DFT results

PBE0@PBE predicts that Al2GaLi3O6 (100) in C2/m, No. 12 (8.7 Å thin film) has a computed VBM–CBM gap of 4.88 eV.
PBE+D3(BJ) predicts that ordered Sn0.5Si0.5 (100) in Pmma, No. 51 (H-terminated 4.2 Å slab) has a computed VBM–CBM gap of 1.74 eV.
r²SCAN predicts that Al4PAsSb2 in Cm, No. 8 has a computed VBM–CBM gap of 0.86 eV.
PW91 predicts that NbTi4N5 in Immm, No. 71 has a computed VBM–CBM gap of 0.00 eV.
HSE06@PBE predicts that a sheet of Sb2S3 (diantimony trisulfide) in C2/m, No. 12 (thickness of 2 layers) has a computed VBM–CBM gap of 1.69 eV. In experiments on bulk Sb2S3 (antimonite, Pnma), the band gap is 1.7 eV.
GGA-PBEsol gives the (010) surface of CdHgZnTe3 in Imm2 (4.5 Å film) a computed VBM–CBM gap of 1.56 eV.
HSE06@PBE predicts that InLiRbCsCl6 in R3m, No. 160 has a computed VBM–CBM gap of 4.74 eV.
HSE06@PBE gives Au2Rb2ICl5 in P1, No. 1 a computed VBM–CBM gap of 1.02 eV.
GGA-PBEsol predicts that the (100) surface of LaMnAs in P4/nmm (6.0 Å film) has a computed VBM–CBM gap of 0.00 eV.
HSE06@PBE predicts that AlGaIn2N4 (11-20) in P3m1, No. 156 (8.4 Å thin film) has a computed VBM–CBM gap of 1.77 eV.
RPBE gives Al4Ni2NbTi in Pmm2, No. 25 a computed VBM–CBM gap of 0.00 eV.
GGA-PBE gives the (11-20) surface of R8 Ge in R-3 (12.5 Å film, hydrogen-capped) a computed VBM–CBM gap of 0.27 eV.